DFT results

crystal & space group & functional & volume per atom [Å³/atom] \\
\hline
scandium ruthenium iron oxide ScRuFe2O6 & No. 146 & DFT-PBE & 11 \\